Simulation summary

Ir(hfac)(CO)* → Ir(CO)* + hfac* on the Ir(100) surface, hfac: hexafluoroacetylacetonate | r2SCAN+rVV10//rev-vdW-DF2 (remark: this method puts whole depositions too far uphill; a bond is so stretched that an adsorbate may be little more than its pieces) | Δ$_r$E for separately adsorbed species -0.04 eV
the reaction HCOOH* → COOH* + H* on Ru(0001) precovered with 1.9 (MeCp) per nm², 1.59 nm² cell | r2SCAN+rVV10//rev-vdW-DF2 (remark: not checked against measurements) | Δ$_r$E for separately adsorbed species -1.13 eV
amorphous SiO2 with 1.4 free OH per nm², etch step (*O)3SiF + HF(g) + H2O(g) → (*O)2SiF2 + *OH + H2O(g) (HF breaking the Si-O back bond, with H2O as the proton's relay), at the Si that starts bonded to F at 1.58, O at 1.63, O at 1.63 and O at 1.65 Å, whose 1.65 Å bond breaks, 1.45 nm² cell | r2SCAN+rVV10 (remark: not checked against measurements; one patch of a glass that a learned potential made; one site of one small amorphous model; other bonds change too; the surface is metastable, as it has a lower form) | reaction energy ΔE$_r$ (free reactants → free products) -2.12 eV | ΔE$_{rxn}$ from isolated reactants to adsorbed products (before desorption) -2.65 eV | desorption energy of the gas-phase product 0.53 eV
loss of one F atom from adsorbed SiHF$_3$ to the Rh(100) surface, leaving SiHF$_2$* and F* | optB88-vdW//rev-vdW-DF2 (remark: not checked against measurements) | Δ$_r$E for separately adsorbed species 0.41 eV
AlH(CH$_3$)$_2$* ⟶ AlH(CH$_3$)* + CH$_3$* on Al/Ni-terminated NiAl(110) with an Cl areal density of 7.5 atoms per nm², surface cell area 0.94 nm² | r2SCAN+rVV10//rev-vdW-DF2 (remark: this method puts whole depositions too far uphill; the layer rearranges into a higher form than its reference, and a lower one may exist) | Δ$_r$E for separately adsorbed species -0.44 eV
H-terminated Si(100)-(2×1) (one H per dimer atom), etch step (*Si)2(*SiH)SiH + F2(g) → (*Si)2SiHF + *SiHF (F2 breaking the Si-Si dimer bond; biaxially strained by -2%), 1.14 nm² surface cell | HSE06-D3(BJ)//r2SCAN+rVV10 with a ωB97M-V cluster correction (remark: not checked against measurements; the molecule's second half may instead land elsewhere or escape) | E(product) − E(separated reactants) -7.92 eV
the reaction CH2C* → CH2* + C* on Al-terminated D023-ZrAl3(110) | RPBE//rev-vdW-DF2 (remark: not checked against measurements) | Δ$_r$E for separately adsorbed species 0.13 eV
AlH$_2$(acac)* → AlH$_2$* + acac* on Pt(111), acac: acetylacetonate | r2SCAN+rVV10//rev-vdW-DF2 (remark: this method puts whole depositions too far uphill; a bond is so stretched that an adsorbate may be little more than its pieces) | Δ$_r$E for separately adsorbed species -1.50 eV